Calculated properties

Task: estimate the optB88-vdW//PBE0-D3(BJ) result for the gas-phase reaction Al(CH3CH(CH2)CH3)2(iPr-amd) → AlH(CH3CH(CH2)CH3)(iPr-amd) + CH3C(CH2)CH3 (iPr-amd: N,N'-diisopropylacetamidinate) (remark: the same calculation in ωB97M-V missed its lab check on main-group barriers).
Answer: ΔH‡(298 K), single step 166.1 kJ mol⁻¹

Q: What does r2SCAN+rVV10 give for a wurtzite AlN (0001) film sandwiched between short-circuited VO2-terminated SrVO3(001) electrodes (8 cation planes thick, cubic perovskite SrVO3 strained to fit the film, abrupt single-domain model, planes counted from the interface that the polarization points away from) (remark: not checked against measurements; an electrode reconstructed)?
A: The out-of-plane polar cation–anion displacement in cation layer 1 is 0.56 angstrom, the out-of-plane polar cation–anion displacement in cation layer 2 is 0.56 angstrom, the out-of-plane polar cation–anion displacement in cation layer 3 is 0.56 angstrom, the out-of-plane polar cation–anion displacement in cation layer 4 is 0.56 angstrom, the out-of-plane polar cation–anion displacement in cation layer 5 is 0.56 angstrom and the out-of-plane polar cation–anion displacement in cation layer 6 is 0.56 angstrom.

Task: estimate the CCSD(T)//ωB97X-D3(BJ) result for the gas-phase ion-pair formation e⁻ + SnFI3 → SnFI2⁺ + I⁻ + e⁻ (remark: not checked against measurements).
Answer: thermochemical threshold Eth(0 K) 7.51 eV

Q: What does r2SCAN meta-GGA give for the 12 non-hydroxyl O atoms (those within 4 Å of the defect) at interstitial H (charge -1; as a hydroxyl; nearest metals In at 2.6 Å, In at 2.6 Å, In at 2.7 Å, Ga at 2.8 Å and In at 2.8 Å) in amorphous mixed oxide of indium, gallium and zinc in the atomic proportions 2:2:1 (remark: not checked against measurements; a learned potential made the glass; it may ionize in a larger cell; metals trap two of the electrons, and in HSE06 such forms are almost never as stable as charge +1; without the cell's charged background, about 0.2 eV higher per unit of positive charge)?
A: The site-averaged initial-state O 1s CLBE shift relative to the same sites without the defect is -0.03 eV.